First-principles data

With SevenNet-0 (machine-learned potential), we obtain for Ba3Ti2SnO9 [Cmmm] (uniaxial strain ∥ [100]: -1.2%) an energy relative to the unstrained cell of 1.501 meV/atom and a uniaxial stress, positive in tension of -2.941 GPa.

Calculations on Y2ScIn3N6 [C2] (+2.4% uniaxial strain along [001]) with PET-MAD-S 1.6 (machine-learned potential) yield an energy relative to the unstrained cell of 6.014 meV/atom and a uniaxial stress, positive in tension of 5.970 GPa.

Calculations on BP [P6_3/mmc] (uniaxially strained by +1% along [1-100], zero transverse strain) with rev-vdW-DF2 yield an energy relative to the unstrained cell of 1.964 meV/atom and a uniaxial stress, positive in tension of 4.016 GPa.

Calculations on CoNiSi4 [C2/m] (uniaxially strained by +3% along [001], zero transverse strain) with GFN1-xTB (tight binding) yield an energy relative to the unstrained cell of 5.604 meV/atom and a uniaxial stress, positive in tension of 3.728 GPa.

Calculations on MnNiP [P-62m] ((10-10)-plane biaxial strain: +2.4%) with GGA-PBEsol (remark: doubtful) yield an energy relative to the unstrained cell of 11.78 meV/atom.

Calculations on wurtzite GaN [P63mc] (+1% biaxial strain in the (0001) plane) with rSCAN yield an energy relative to the unstrained cell of 3.089 meV/atom and a mean in-plane stress, positive in tension of 4.507 GPa.

Calculations on BaZnOS [Cmcm] (-2% uniaxial strain along [100]) with PBEsol+U yield an energy relative to the unstrained cell of 2.575 meV/atom and a uniaxial stress, positive in tension of -2.187 GPa.

Calculations on AlAsO4 [P3121] (+1.6% uniaxial strain along [0001]) with PET-OMat-S (machine-learned potential) yield an energy relative to the unstrained cell of 0.875 meV/atom and a uniaxial stress, positive in tension of 1.172 GPa.